Within LAK on r²SCAN geometries, an O atom (bonded to 2 In, 1 Ga and 1 Zn; 3.23 Å from the defect) at an O vacancy holding one H (charge +1; as H on metal; the missing O was bonded to 3 Ga and 1 Zn; nearest metals Ga at 2.1 Å, Zn at 2.2 Å, Ga at 2.4 Å, Ga at 2.5 Å and Ga at 3.1 Å) in a-InGaZnO₄ (low density, 5.53 g/cc) (remark: such values missed their lab check; a learned potential made the glass; the structure isn't a minimum in HSE06) is found to have a C_Q(¹⁷O) of 3.35 MHz.